r2SCAN on HSE06 geometries predicts that the vacancy–hafnium complex (V(In)–Hf(In)) in monoclinic indium gallium zinc oxide (P2/m) (Ga and Zn ordered in rows, charge -1, spin 1/2, on the In site with 6 O at a mean 2.19 Å and the In site with 6 O at a mean 2.19 Å, about C1 symmetry, nucleus: In with 6 O at 2.09 to 2.27 Å, 2.23 Å from the atom with the most spin) has a ¹¹⁵In nuclear quadrupole coupling constant of 143 MHz and a net unpaired spin inside the atomic Voronoi polyhedron of -0.006 electrons.
hybrid DFT (HSE06) predicts that W on In's site with added H near the interface of amorphous HfO2 on amorphous In3GaZn2O8 (6.6 Å into the amorphous In3GaZn2O8 from interface 1) (remark: one site in one model) has a spin-only total magnetic moment of the supercell, charge state +3 of 1 μB and a Hirshfeld spin moment of the W atom carrying the most spin, charge state +3 of 0.77 μB.
rev-vdW-DF2//r2SCAN+rVV10 predicts that the reaction Cl* + H* → HCl(g) (recombinative desorption) at the two atoms of one dimer (Si-Cl and Si-H) on otherwise clean 2×1 Si0.75Ge0.25(001) (2.41 nm² simulation cell) (remark: not checked against measurements; one random arrangement of the alloy; the surface rearranged as it relaxed) has a reaction energy ΔEr to the isolated products of 2.60 eV, a reaction energy ΔE before by-product desorption, products adsorbed of 2.22 eV and a desorption energy of the volatile product of 0.39 eV.
transition-state theory on ωB97M-V//r2SCAN+rVV10 gives the reaction C5H7O2* + H2O → Hacac + OH* at a full inhibitor layer of acetylacetone (enol) (bound by Hacac + OH* → C5H7O2* + H2O; 3.1 per nm²) on amorphous Ta2O5 with 4.7 OH per nm² (1.27 nm² cell, gas at 10 Pa) (remark: r2SCAN+rVV10 missed its lab check on layers' densities and losses; one patch of a glass that a learned potential made; the loss may only thin the layer; the slab has a lower form; the top comes before the co-reactant splits; with estimated vibrations) a log10 of the net turnover frequency in s⁻¹ at 150 °C, neglecting competing reactions of -6.5, a log10 of the net turnover frequency in s⁻¹ at 250 °C, neglecting competing reactions of -3.8, a log10 of the net turnover frequency in s⁻¹ at 350 °C, neglecting competing reactions of -2.0 and a log10 of the net turnover frequency in s⁻¹ at 450 °C, neglecting competing reactions of -0.7.
r2SCAN+rVV10 gives a ferroelectric Pca2_1 ZrO2(001) film sandwiched between W(110) electrodes under short-circuit conditions (4 cation planes thick, bcc W strained to fit the film, abrupt single-domain model, polarization counted from cubic fluorite, planes counted from the interface that the polarization points away from) (remark: not checked against measurements) an out-of-plane polar cation–anion displacement in cation layer 2 of 0.30 Å and an out-of-plane polar cation–anion displacement in cation layer 3 of 0.32 Å.
DFT (r2SCAN) predicts that V_O near the interface of m-HfO2 (001) over amorphous SiO2 (2.2 Å into the amorphous SiO2 from interface 1, total charge 0, reaction: among the atoms of Si-Si + HF, a step that breaks Hf-F, O-Si, Si-F, Si-O and Si-H and forms Si-H and Si-F) (remark: one path at one site in one model; not checked against measurements) has an energy of the initial state with respect to the neutral site plus free HF of -3.63 eV and a relative energy of the final state (zero: separated neutral site and HF gas molecule) of -1.83 eV.
r2SCAN ΔSCF on r2SCAN+rVV10 geometries predicts that an N atom (bonded to 2 C and Si) of intact adsorbed SiH(NMe2)3 on pristine rhodium (111) substrate (adsorbed at a surface density of 1.01 × 10¹⁴ per cm²) (remark: not checked against measurements; partly dissociated, with a bond stretched by over 18%; at best metastable, as a reacted form is lower) has a chemical shift ΔEb of the N 1s core level, vacuum-referenced by adding the adsorbate-free surface's work function, relative to N bound to 2 C and Si in an isolated HSi(NMe2)3 molecule of -0.76 eV, an initial-state part of the N 1s shift (relative to N bonded to 2 C and Si in gaseous SiH(NMe2)3, after adding the adsorbate-free surface's work function) of 1.17 eV and a final-state (screening) part of the N 1s shift (relative to N bonded to 2 C and Si in gaseous SiH(NMe2)3, after adding the adsorbate-free surface's work function) of -1.93 eV.
r2SCAN on HSE06 geometries gives a platinum interstitial in alpha-quartz silicon dioxide (charge +1, spin 1/2, about C2 symmetry, nucleus: O with 2 Si at 1.61 to 1.62 Å, 3.28 Å from the atom with the most spin, mean of 2 alike) a CQ(¹⁷O) of -5.32 MHz and a net unpaired spin inside the atomic Voronoi polyhedron of 0.002 electrons.
r2SCAN+rVV10 gives the reaction Ru(tmm)(CO)3 → C7H5O3Ru* + H* (by C-H scission; Ru(tmm)(CO)3 = tricarbonyl(trimethylenemethane)ruthenium) at a full inhibitor layer of butylphosphonic acid (bound by BuPO3H2 → PC4H10O3* + ½ H2; 5.9 per nm²), less one molecule per cell, on clean (110) surface of molybdenum (1.54 nm² periodic slab model) (remark: not checked against measurements; from a constrained structure, not a true saddle; the inhibitors move aside, over an unknown barrier; the reference layer relaxed to a lower form) a TS energy relative to separated reactants of 5.30 eV, a ΔE‡ (from the adsorbed state) of 5.70 eV and an ETS(inhibited) − ETS(uninhibited), each at its best site of 10.49 eV.
r2SCAN + T-matrix and Boltzmann transport gives a substitutional nickel atom in cubic carbon (Fd-3m) (defect charge +1, spin moment 1 μB, 1×10²⁰ defects per cm³, 300 K, BTE-RTA, phonon-electron scattering not included) (remark: this method missed its lab check on dopants that give free carriers; leaves out scattering by the defect's spin or reorientation; rough, as its spin state depends on the k-points; rough, as a distortion around the defect is nearly unstable) a 50% accumulation frequency of the lattice thermal conductivity of 17 THz and a cutoff phonon mean free path for 50% accumulation of κ_lat of 69 nm.
rev-vdW-DF2 predicts that the band of the rock of SiH3 bonded to Si (2 modes per cell) at the reacting site after the step Si2H6(g) → SiH3* + SiH3* (at neighbouring atoms of two dimers in one row (bare Si and bare Ge)) on otherwise H-passivated Si(001)-(2×1) surface (slab model with a cell area of 2.4 nm²) (remark: not checked against measurements; the product may have lower forms) has an IR intensity per cell with the field normal to the surface of 1.9 km/mol.
r2SCAN+rVV10 gives the reaction Si-N + HBr → Si-Br + H-N of one molecule with one Si-N bond in hydrogenated a-SiCN containing 39 atom % H (Si36N22C28H54 supercell) (at one 1.77 Å bond picked as typical, with the attacked Si bonded to 1 N and 3 C, and the leaving N to 3 Si at angles of 113° and 119° to the bond, at the transition state) (remark: the glass is a bond-switching model; the highest of 2 saddles) a partial charge of the attacked silicon from Bader analysis of 2.52 e, a Bader charge on the leaving N atom of -1.98 e, a Bader charge on the Br atom of the molecule of -0.62 e and a partial charge (Bader) on the transferred H of 0.45 e.